4H-SiC (space group P6<sub>3</sub>mc, no. 186), interstitial hydrogen atom (H<sub>i</sub>), 4H polytype, charge 0, spin 1/2, about C3v symmetry, nucleus: C with 4 Si at 1.88 to 1.89 Å, 2.31 Å from the atom with the most spin, mean of 3 alike by r²SCAN on HSE06 geometries (remark: this charge is never the stable one; in a test radical the isotropic part was over 25% off the all-electron value) => ¹³C isotropic hyperfine parameter a<sub>iso</sub> 20.2 MHz, anisotropic ¹³C HFC A<sub>aniso</sub> (A∥ = A<sub>iso</sub> + 2A_aniso) 4.40 MHz